Simulation summary

rubidium uranium osmium oxide (Rb₂UOs₃O₁₂) (C2, #5) by r2SCAN → shortest Os–O distance 1.87 Å, shortest U–O distance 2.07 Å, shortest Rb–O distance 3.07 Å